GAM run on trigonal BaSi₂ (P3̄m1), [0001], [11̄00] shear strain component = +5.4% (remark: doubtful) finished: energy relative to the unstrained cell = 11.32 meV/atom, shear stress = 2.704 GPa